DFT results

* bare (110) surface of NiAl, ordered monolayer of the thiol C6H5F9S (R-SH → RS* + ½ H2, R = 1H,1H,2H,2H-perfluorohexyl), 2.47 molecules per square nanometre, with 2 in the computational cell: rev-vdW-DF2 (remark: this kind of calculation missed its lab check; such tilts were far too large) mean tilt of the tails from the surface normal 62 degrees
* MgO, magnesium-site lithium complexed with an interstitial hydrogen atom, charge 0, atom: O with 1 H at 0.98 Å, 5 Mg at 2.14 to 2.24 Å and 1 Li at 2.48 Å, 1.0 Å from the defect: PBEsol ΔSCF on r2SCAN geometries (remark: such values missed their lab check) core-level O 1s binding-energy shift (relative to the perfect crystal) 2.38 eV
* β-Si<sub>3</sub>N<sub>4</sub>, silicon-site boron complexed with silicon-site magnesium, q = -2, S = 1/2, approximate Cs symmetry: r2SCAN on HSE06 geometries net spin on all the B atoms -0.01 electrons, net spin on all the Mg atoms 0.00 electrons, net spin on all the N atoms 1.00 electrons, net spin on all the Si atoms 0.01 electrons
* reaction Sc(Me-amd)(Cp)* → Sc(Cp)* + Me-amd* on Sc/Si-terminated ScSi(010) (axes c < a < b), Me-amd: N,N'-dimethylacetamidinate: harmonic transition-state theory on r2SCAN+rVV10//rev-vdW-DF2 (remark: the same calculation in rev-vdW-DF2 missed its lab check on barriers) log10 of the forward rate constant in s⁻¹ (200 °C) -6.8, log10 of the forward rate constant in s⁻¹ (300 °C) -3.3, log10 of the forward rate constant in s⁻¹ (400 °C) -0.8, log10 of the backward rate constant in s⁻¹ (300 °C, per site at unit coverages) 7.1